Computed values

Compound	Space group	Case	Theory	Remark	Density of states within about 0.4 eV of the Fermi level [states/eV per atom]
In2Sb2SeTe5	Cm	Bi substituting for Te (site 4 of 5), 20% Bi	PBE+D3	-	0.367
fluorite-type gold dialuminide	-	-	DFT (r2SCAN)	doubtful	0.323
Nb2CP MAX phase	-	neutral phosphorus antisite on the carbon site, 32 atoms per supercell	SCAN	-	0.343
TaWCo6	P4/mmm	tungsten-site niobium, 1/4 substitution	DFT (PBEsol)	-	0.940
TaGe2	P6222	-	DFT (PBE)	-	0.320
TiC	P63/mmc	neutral Ti vacancy, 32-atom cell	DFT (LDA)	-	0.258
Ag5CuSn2	Pm	silver-site gold (site 3 of 5), doped with 5% gold	DFT (r2SCAN)	-	0.253
Hf2TaNbC4	C2/m	-	DFT (PBEsol)	-	0.295
SnPbSi4C5Ge	Cm	-	PBE+D3(BJ)	-	0.061
B19 TiPt	-	neutral platinum vacancy, 32 atoms per supercell	DFT (PBEsol)	-	1.026
LuAl3	P63/mmc	aluminum-site lead, 1/18 substitution	LAK	-	0.301
W3Ge2Si4	C2/m	silicon-site gallium (next to 1 Ge, 4 Si and 5 W), doped with 25% gallium	DFT (PBEsol)	-	0.268